{"formula": "ruthenium", "sg": "P63/mmc", "case": "random distribution of Nb on the Ru sublattice, N_defects/N_sites = 12.0/100", "xc": "r2SCAN on PBEsol geometries", "approx. Ru share of PDOS(EF) [%]": 90, "approx. Nb share of PDOS(EF) [%]": 10}
{"formula": "Ir", "sg": "Fm-3m", "case": "randomly placed Sn atoms on Ir sites, 5.8 per 100 lattice sites", "xc": "r2SCAN on PBEsol geometries", "approx. Ir share of PDOS(EF) [%]": 99, "approx. Sn share of PDOS(EF) [%]": 1}
{"formula": "molybdenum", "sg": "Im-3m", "case": "random distribution of Ge on the Mo sublattice, N_defects/N_sites = 6.0/100", "xc": "r2SCAN on PBEsol geometries", "approx. Mo share of PDOS(EF) [%]": 99, "approx. Ge share of PDOS(EF) [%]": 1}
{"formula": "Ta", "sg": "Im-3m", "case": "randomly placed Ag atoms on Ta sites, 12.0 per 100 lattice sites", "xc": "r2SCAN on PBEsol geometries", "approx. Ta share of PDOS(EF) [%]": 96, "approx. Ag share of PDOS(EF) [%]": 4}
{"formula": "scandium trialuminide", "sg": "Pm-3m", "case": "random distribution of Ag on the Al sublattice, defect-to-lattice-site ratio 5.8:100, corresponding to 8% of the aluminum positions", "xc": "r2SCAN on PBEsol geometries", "approx. Sc share of PDOS(EF) [%]": 68, "approx. Al share of PDOS(EF) [%]": 25, "approx. Ag share of PDOS(EF) [%]": 7}
{"formula": "nickel monoaluminide", "sg": "Pm-3m", "case": "random distribution of Ge on the Al sublattice, defect-to-lattice-site ratio 11.8:100, corresponding to 24% of the aluminum positions", "xc": "r2SCAN on PBEsol geometries", "approx. Ni share of PDOS(EF) [%]": 87, "approx. Al share of PDOS(EF) [%]": 7, "approx. Ge share of PDOS(EF) [%]": 6}